Simulation summary

We ran r2SCAN+rVV10 on the 2H-silicon carbide(10-10) surface (hydrogen-terminated film, 8.0 Å thick) and found that its ionization potential (IP) is 5.19 eV.
When a S-for-P substitution (S_P) in rhombohedral Pb2PF (R-3m) (S doping level: 12.5%) is calculated with DFT (r2SCAN), the lattice parameter a is 4.154 angstrom, the c lattice constant is 18.36 angstrom, the average of the 6 shortest interatomic distances from the doping site is 2.946 angstrom and the lattice volume change on a per-atom basis is 0.433 %.
We ran PBE+D3(BJ) on a sheet of TaSnSe4 (P2/m) (1 layer) and found that its energy of cleavage is 0.44 J/m².
We ran rev-vdW-DF2 on the rhombohedral TiTaSi2(11-20) surface (R-3m) (5.4-Å-thick slab) and found that its computed E_gap is 0.00 eV.
When rhombohedral CdTl4As4Se (R3m) is calculated with MACE-MPA-0+D3(BJ) (machine-learned potential), the compression modulus is 49 GPa.
We ran HSE06@PBE on the (010) surface of Mg3Zn3SSe5 (Cm) (6.2 Å film) and found that its EA is 3.35 eV.
When L12 PdAu3 is calculated with WC, the computed E_gap is 0.00 eV.
We ran PET-OMat-S (machine-learned potential) on orthorhombic Al3As2Sb (Imm2) and found that its volume is 25.6 Å³/atom.
When a neutral missing K atom (V_K) in antifluorite potassium sulphide (24-atom supercell) is calculated with DFT (PBEsol), the average outward relaxation of the first-neighbor shell around the defect is 0.125 angstrom and the maximum host-atom displacement is 0.179 angstrom.
When Al substituting for Si in MoCoSi (F-43m) (12.5% Al) is calculated with DFT (PBE), the M_tot per cell is 4.425 μB and the largest atomic spin magnetic moment is 0.328 μB.
When the tetragonal Ga3As2P(100) surface (I-4m2) (4.0-Å-thick slab) is calculated with DFT (r2SCAN), the specific surface energy is 0.61 J/m².
We ran vdW-DF on rhombohedral AuAg (R-3m) and found that its E_form is -0.04 eV/atom. Experimentally, Ag0.5Au0.5 (alloy, Fm-3m) has a formation enthalpy of -0.95 kcal/mol (solid solution).